Simulation summary

1. gaseous SnMe3(SiCl3)⁻, doublet, anion of: trimethyl(trichlorosilyl)tin: ωB97X-D3(BJ) Hirshfeld spin population on the trichlorosilyl ligand 0.65
2. CH3CCH2 adsorbed on the Al/Ir termination of IrAl(110): rev-vdW-DF2 (remark: this method missed its lab check) ΔE_f [CH4(g)/H2(g) reference] 2.32 eV
3. bare Mo(110) surface, reaction [C4H7O]* + HfCl4 → Cl* + [C4H7O]HfCl3* at a full inhibitor layer of butanal (bound by butanal → C4H7O* + ½ H2; 5.9 per nm²), less one molecule per cell,, surface cell area 1.54 nm²: r²SCAN+rVV10 (remark: an inhibitor lifts off the surface, over an unknown barrier; an unconfirmed saddle; includes a rearrangement of the surface) length of the reacting Hf–O bond in the transition-state structure 2.93 Å, length of the reacting Hf–Cl bond in the transition-state structure 2.59 Å, length of the reacting Cl–Mo bond in the transition-state structure 2.66 Å, length of the reacting O–Mo bond in the transition-state structure 2.22 Å
4. pristine Co(0001), C atom (in CO; bonded to O, and to 3 Co of the surface) of reacted Mo(CO)6 (split into C5MoO5 (on Co) and CO (on Co)), adsorption density 1.19 nm⁻²: r²SCAN+rVV10 (remark: other products may be lower) d(C–O) 1.18 Å, distance from C to the nearest surface Co atom 1.92 Å, max. C-Co bond length (adsorbate-substrate) 2.02 Å, height above the topmost non-hydrogen atom of the adsorbate-free surface 1.4 Å
5. NiAl (Pm-3m), cleavage on the (110) plane, cut between atomic planes 2.02 Å apart, with Ni and Al outermost on both sides: DFT (r2SCAN) areal density of broken bonds 69.1 per nm², longitudinal modulus along the plane normal 324 GPa
6. reaction Al(CH3CH(CH2)CH3)3(g) + Co(Me-amd)2(g) → CoAl(s) + CH3CH(CH3)CH3(g) + 2 CH3C(CH2)CH3(g) + 1/4 CH3CCH(g) + 13/4 CH3CN(g) + 3/4 HCN(g) + 15/4 H2(g), Me-amd: N,N'-dimethylacetamidinate: r²SCAN+rVV10//rev-vdW-DF2 (remark: this method missed its lab check, putting depositions too far uphill) ΔE_elec of reaction 4.35 eV, reaction free energy at 200 °C with each gas at 1 bar -2.80 eV, reaction free energy at 300 °C with each gas at 1 bar -4.04 eV, reaction free energy at 400 °C with each gas at 1 bar -5.29 eV
7. rutile-type TiO2 with 1 Sr on the Ti sublattice and 2 F on the O sublattice per 16-formula-unit cell, stress-free P1 cell, most stable atomic arrangement found, axes from the ideal rutile unit cell (a ≤ b): r²SCAN+rVV10 (remark: not checked against measurements; the rutile cell can't hold a distortion that may lower it; undoped rutile TiO2 comes out much too soft; includes local shifts around the defects) polar displacement parallel to a averaged over titanium sites 0.013 Å, mean Ti polar displacement ⟨u_b⟩ 0.029 Å, polar displacement parallel to c averaged over titanium sites 0.007 Å, formal-charge ionic polarization 6.4 μC/cm²
8. amorphous InGaZnO4 quenched at 270 K/ps, O atom (bonded to 2 Ga and 1 Zn; 3.15 Å from the defect) at an O vacancy holding one H (charge -1; as H on metal; the missing O was bonded to 1 In and 3 Zn; nearest metals In at 1.6 Å, In at 1.8 Å, Zn at 2.0 Å, Zn at 3.6 Å and In at 3.9 Å): HSE06 on r²SCAN geometries (remark: such values missed their lab check; a learned potential made the glass; metals trap two of the electrons, and in HSE06 such forms are almost never as stable as charge +1; includes a lasting rearrangement of the glass) ¹⁷O NMR quadrupolar coupling parameter C_Q 5.79 MHz